Ge6SiO8 (F-43m)
functional: optB86b-vdW+U
remark: doubtful
hole mass (harmonic mean over directions): 4.151 m_e

W4SeTe7 (Cm)
functional: rVV10
remark: doubtful
hole mass (harmonic mean over directions): 1.347 m_e

Al5P3As2 (I-4m2)
functional: DFT (r2SCAN)
hole mass (harmonic mean over directions): 0.324 m_e

NaLiHgSiSe4 (I-4)
functional: DFT (r2SCAN)
hole mass (harmonic mean over directions): 1.223 m_e
highest zone-centre vibration of the computed cell: 429.7 cm⁻¹
energy of mixing from Li2HgSiSe4 and Na2HgSiSe4 in the I-42m structure: 10.87 meV/atom

NaMgAsO₄ (I4̄)
functional: DFT (r2SCAN)
remark: doubtful
hole mass (harmonic mean over directions): 5.904 m_e

Si2ClF5 (I4mm)
functional: DFT (r2SCAN)
hole mass (harmonic mean over directions): 3.517 m_e

HgPtCl6 (C2/m)
functional: DFT (r2SCAN)
hole mass (harmonic mean over directions): 1.811 m_e

Ca₂Zn₂AsS₂Cl (Imm2)
functional: DFT (PBEsol)
hole mass (harmonic mean over directions): 0.716 m_e

AgGa₂S₃I (Cm)
functional: DFT (PBEsol)
hole mass (harmonic mean over directions): 0.933 m_e
shear modulus (Hill average): 18.79 GPa
Young's modulus (Hill average): 48.78 GPa
Poisson's ratio (Hill average): 0.298
longitudinal speed of sound in a polycrystal: 3.735 km/s

SrSc₂O₄ (strontium scandium oxide) (P2₁/m)
functional: DFT (PBEsol)
remark: doubtful
hole mass (harmonic mean over directions): 1.040 m_e

K₂CaPbBr₆ (potassium calcium lead bromide) (R3)
functional: DFT (PBEsol)
hole mass (harmonic mean over directions): 2.699 m_e
shear modulus (Hill average): 6.50 GPa
Young's modulus (Hill average): 17.65 GPa
elastic constant C11: 32.19 GPa
elastic constant C12: 19.90 GPa

intermetallic RbMgBi (P4/nmm)
functional: mBEEF
hole mass (harmonic mean over directions): 0.431 m_e